- PtICl3 (C2/m): r²SCAN+rVV10 average Pt Bader charge 0.68 e, average I Bader charge 0.41 e, average Cl Bader charge -0.37 e
- high-temperature clinopyroxene CrLiSi2O6: r²SCAN+U average Li Bader charge 0.92 e, average Cr Bader charge 1.94 e, average Si Bader charge 3.34 e, average O Bader charge -1.59 e
- C4H4Li2O6 (C222_1): r²SCAN+rVV10 average Li Bader charge 0.90 e, average H Bader charge 0.36 e, average C Bader charge 1.13 e, average O Bader charge -1.30 e
- Al4Sc4Y5 (C2/m): r2SCAN average Y Bader charge 1.19 e, average Sc Bader charge 1.00 e, average Al Bader charge -2.49 e